First-principles data

With DFT-LDA, we obtain for cubic argentous oxide an elastic constant C$_{11}$ of 103.6 GPa, an elastic constant C$_{12}$ of 107.9 GPa and an elastic constant C$_{44}$ of -6.89 GPa. Calculations on NiPd in Pm$\bar{3}$m with GGA-PBE (remark: doubtful: the cell is unstable against strain in DFT) yield an elastic constant C$_{11}$ of 149.4 GPa, an elastic constant C$_{12}$ of 179.6 GPa and an elastic constant C$_{44}$ of 120.1 GPa.